Calculated properties

CrInTe4 (P2/m) / DFT (PBEsol) / DOS within ~0.4 eV of EF 0.520 states/eV per atom / maximum site-projected spin moment 2.601 Bohr magnetons
As3GaIn2 (#12), biaxially strained by +1% in the (001) plane / TASK / DOS within ~0.4 eV of EF 0.265 states/eV per atom